Calculations on Sr2P2S6 (P2_1/c) (element: P) with GIPAW in r²SCAN-L, on the structure from r²SCANh yield a mean δ(³¹P) of 120 ppm and an Ω_max(³¹P) of 33 ppm.